First-principles data

amorphous oxide of In and Ga in the atomic ratio 1:5, O atom (bonded to 2 Ga; to 3 Ga without the defect; 1.68 Å from the defect) at an O vacancy with two H 4.2 and 7.2 Å away (charge +2; as one H on metal and a hydroxyl; the missing O was bonded to 3 Ga; the metals nearest to the vacant site are Ga at 1.9 Å, Ga at 2.2 Å, Ga at 2.3 Å, Ga at 3.0 Å and Ga at 3.0 Å) by r²SCAN (remark: not checked against measurements; a learned potential made the glass; without the cell's charged background, about 0.2 eV higher per unit of positive charge; with the core hole its sign may differ) → initial-state O 1s core-level shift (CLS) from the mean O binding energy in the defect-free film 0.26 eV, initial-state ΔBE(O 1s) vs. the same atom without the defect 0.26 eV
amorphous oxide of In and Zn in the atomic ratio 5:1, O atom (bonded to 2 In and 2 Zn; 3.51 Å from the defect) at interstitial H (charge -1; as H on metal; nearest metals Zn at 1.8 Å, In at 2.0 Å, In at 3.3 Å, In at 3.3 Å and In at 3.4 Å) by r²SCAN (remark: not checked against measurements; a learned potential made the glass; usually not the lowest form at this charge; without the cell's charged background, about 0.2 eV higher per unit of positive charge; with the core hole its sign may differ) → initial-state O 1s core-level shift (CLS) from the mean O binding energy in the defect-free film -0.34 eV, initial-state ΔBE(O 1s) vs. the same atom without the defect -0.12 eV